DFT results

Formula & System & Functional & Remark & Result \\
\hline
surface formed by adsorbing HCl on bare rutile GeO2(110) at an areal density of 8.4 nm⁻² & 1.07 nm² cell & r2SCAN+rVV10 & sensitive to the slab's thickness & mean Bader charge before the modification (surface Ge bonded to 1 Cl of the added atoms) 2.53 e; mean Bader charge after the modification (surface Ge bonded to 1 Cl of the added atoms) 2.48 e; mean length of the intact back bonds to O before the modification (surface Ge bonded to 1 Cl of the added atoms) 1.852 Å; mean length of the intact back bonds to O after the modification (surface Ge bonded to 1 Cl of the added atoms) 1.910 Å \\
ruthenium (10-10) surface, bare before adsorption, with 8.7 × 10¹⁴ I atoms/cm² adsorbed & 0.92 nm² cell & r2SCAN+rVV10 & its electronic state is in doubt; r2SCAN+rVV10's magnetism here may be an artefact & mean Bader charge before the modification (surface Ru bonded to 1 I of the added atoms) -0.04 e; mean Bader charge after the modification (surface Ru bonded to 1 I of the added atoms) 0.07 e; mean length of the intact back bonds to Ru before the modification (surface Ru bonded to 1 I of the added atoms) 2.637 Å; mean length of the intact back bonds to Ru after the modification (surface Ru bonded to 1 I of the added atoms) 2.646 Å \\